First-principles data

When an O vacancy with 2 N in place of 2 O beside it near the interface of orthorhombic HfO2(100) on amorphous SiO2 (0.3 Å beyond interface 1, inside orthorhombic HfO$_{2}$) is calculated with TASK (remark: one site in one model; shallow levels aren't counted; the defect moves or rebonds away from this site; includes a wider rearrangement of the stack; a more oxidized form may be more stable), the stable charge state (E$_{F}$ at VBM of orthorhombic HfO$_{2}$) is 4 e and the most stable charge state for E$_{F}$ at the conduction band minimum of orthorhombic HfO$_{2}$ is -2 e.